the gas-phase dissociation Ir(C4H6) → Ir + 1,3-C4H6, ligand: butadiene
functional: CCSD(T)//ωB97X-D3(BJ)
remark: not checked against measurements; some of this molecule's thresholds have a large triples correction; includes a large, rough spin-orbit shift
bond dissociation energy at 0 K: 2.28 eV

loss of CO from RuF₂(CO)₄ to give RuF₂(CO)₃ in the gas phase
functional: r2SCAN-D4//ωB97X-D3(BJ)
remark: not checked against measurements
bond dissociation energy at 0 K: 0.99 eV

vapor-phase elimination of atomic F from SbOF$_2$ to give SbOF
functional: ωB97M-V//ωB97X-D3(BJ)
remark: not checked against measurements
bond dissociation energy at 0 K: 3.07 eV

vapor-phase elimination of atomic I from FeI(CO)$_4$ to give Fe(CO)$_4$
functional: PBE0-D3(BJ)//ωB97X-D3(BJ)
remark: not checked against measurements; a ground state's spin is unsure
bond dissociation energy at 0 K: 2.21 eV

vapor-phase elimination of atomic Cl from Al(GeH$_3$)Cl$_2$ to give Al(GeH$_3$)Cl
functional: PBE0-D3(BJ)//ωB97X-D3(BJ)
remark: not checked against measurements
bond dissociation energy at 0 K: 4.85 eV

vapor-phase elimination of atomic Cl from MgFCl to give MgF
functional: PBE0-D3(BJ)//ωB97X-D3(BJ)
remark: not checked against measurements
bond dissociation energy at 0 K: 4.60 eV

vapor-phase elimination of atomic O from PdOCl to give PdCl
functional: B2GP-PLYP-D3(BJ)//ωB97X-D3(BJ)
remark: not checked against measurements
bond dissociation energy at 0 K: 2.37 eV

the gas-phase dissociation Ru(CO) → Ru + CO
functional: PBE0-D3(BJ)//ωB97X-D3(BJ)
remark: not checked against measurements; an atom's spin-orbit lowering may be too small
bond dissociation energy at 0 K: 2.12 eV

the gas-phase dissociation 4-FC6H4NH2 → C6H4F (SMILES Fc1cc[c]cc1) + NH2, parent molecule: 4-fluoroaniline
functional: PBE0-D3(BJ)//ωB97X-D3(BJ)
remark: not checked against measurements
bond dissociation energy at 0 K: 4.39 eV

gas-phase dissociation ZrCl(NMe2) → ZrCl + NMe2
functional: CCSD(T)//ωB97X-D3(BJ)
remark: not checked against measurements; a ground state's spin is unsure
bond dissociation energy at 0 K: 4.22 eV

the gas-phase dissociation SiHMe2Cl → SiMe2Cl + H
functional: ωB97M-V//ωB97X-D3(BJ)
remark: not checked against measurements
bond dissociation energy at 0 K: 4.01 eV

the gas-phase dissociation OsOCl4 → OsCl4 + O
functional: B2GP-PLYP-D3(BJ)//ωB97X-D3(BJ)
remark: not checked against measurements; a ground state's spin is unsure
bond dissociation energy at 0 K: 5.16 eV

gas-phase dissociation TiCpH3 → TiH3 + Cp
functional: PBE0-D3(BJ)//ωB97X-D3(BJ)
remark: not checked against measurements
bond dissociation energy at 0 K: 3.87 eV

gas-phase dissociation CuCp(py) → CuCp + pyridine, py: pyridine
functional: B2GP-PLYP-D3(BJ)//ωB97X-D3(BJ)
remark: not checked against measurements
bond dissociation energy at 0 K: 1.72 eV

the gas-phase dissociation CH3CF3 → CH3CF2 + F, parent molecule: 1,1,1-trifluoroethane
functional: B2GP-PLYP-D3(BJ)//ωB97X-D3(BJ)
remark: not checked against measurements
bond dissociation energy at 0 K: 5.32 eV

gas-phase dissociation AlHEt2 → AlEt2 + H
functional: PBE0-D3(BJ)//ωB97X-D3(BJ)
remark: not checked against measurements
bond dissociation energy at 0 K: 3.38 eV

cleavage of the TiCl$_3$–OAc bond in gas-phase TiCl$_3$(OAc)
functional: r2SCAN-D4//ωB97X-D3(BJ)
remark: not checked against measurements
bond dissociation energy at 0 K: 4.05 eV

vapor-phase elimination of atomic I from CuI$_2$ to give CuI
functional: ωB97M-V//ωB97X-D3(BJ)
remark: not checked against measurements; the double hybrid and the other functionals disagree
bond dissociation energy at 0 K: 1.48 eV

the gas-phase dissociation SiOClBr → SiOCl + Br
functional: PBE0-D3(BJ)//ωB97X-D3(BJ)
remark: not checked against measurements
bond dissociation energy at 0 K: 3.57 eV

gas-phase dissociation Hf(iPr)Cl3 → HfCl3 + iPr
functional: ωB97M-V//ωB97X-D3(BJ)
remark: not checked against measurements
bond dissociation energy at 0 K: 3.04 eV

gas-phase dissociation InMeF2 → InMeF + F
functional: ωB97M-V//ωB97X-D3(BJ)
remark: not checked against measurements
bond dissociation energy at 0 K: 4.79 eV

cleavage of the C$_2$F$_5$–CH$_2$OH bond in gas-phase C$_2$F$_5$CH$_2$OH, parent molecule: 2,2,3,3,3-pentafluoro-1-propanol
functional: PBE0-D3(BJ)//ωB97X-D3(BJ)
remark: not checked against measurements
bond dissociation energy at 0 K: 3.71 eV

gas-phase dissociation SnMe(CF3) → SnMe + CF3
functional: r2SCAN-D4//ωB97X-D3(BJ)
remark: not checked against measurements
bond dissociation energy at 0 K: 2.28 eV

gas-phase dissociation HfCp2Br → HfCpBr + Cp
functional: ωB97M-V//ωB97X-D3(BJ)
remark: not checked against measurements; a ground state's spin is unsure; spin-contaminated
bond dissociation energy at 0 K: 4.56 eV

vapor-phase elimination of atomic I from SiHI$_2$ to give SiHI
functional: CCSD(T)//ωB97X-D3(BJ)
remark: not checked against measurements
bond dissociation energy at 0 K: 1.81 eV

gas-phase dissociation CuCp(PH3) → Cu(PH3) + Cp
functional: B2GP-PLYP-D3(BJ)//ωB97X-D3(BJ)
remark: not checked against measurements
bond dissociation energy at 0 K: 3.82 eV

cleavage of the SeH–NH$_2$ bond in gas-phase SeH(NH$_2$)
functional: r2SCAN-D4//ωB97X-D3(BJ)
remark: not checked against measurements
bond dissociation energy at 0 K: 2.20 eV

gas-phase dissociation YCl2(OEt) → YCl(OEt) + Cl
functional: B2GP-PLYP-D3(BJ)//ωB97X-D3(BJ)
remark: not checked against measurements
bond dissociation energy at 0 K: 5.24 eV

gas-phase dissociation EtOH → CH3CHOH + H, parent molecule: ethanol
functional: r2SCAN-D4//ωB97X-D3(BJ)
remark: not checked against measurements
bond dissociation energy at 0 K: 3.76 eV

gas-phase dissociation YCl2(SMe) → YCl2 + SMe
functional: ωB97M-V//ωB97X-D3(BJ)
remark: not checked against measurements
bond dissociation energy at 0 K: 3.77 eV

the gas-phase dissociation SiF3(NCO) → SiF2(NCO) + F
functional: PBE0-D3(BJ)//ωB97X-D3(BJ)
remark: not checked against measurements
bond dissociation energy at 0 K: 6.73 eV

the gas-phase dissociation TiCl(OH) → Ti(OH) + Cl
functional: r2SCAN-D4//ωB97X-D3(BJ)
remark: not checked against measurements; a ground state's spin is unsure
bond dissociation energy at 0 K: 5.19 eV